Computed values

We ran r²SCAN+rVV10 on monoclinic As2 La6 Si1 Te3 (No. 12) and found that its La 5d orbital occupancy per atom is 2.0, its La 4f orbital occupancy per atom is 0.2, its barycentre of the filled part of the La 4f band referenced to the Fermi energy is -2.11 eV, its Si 3p orbital occupancy per atom is 3.0, its barycentre of the filled part of the Si 3p band referenced to the Fermi energy is -1.33 eV and its As 4s orbital occupancy per atom is 1.5.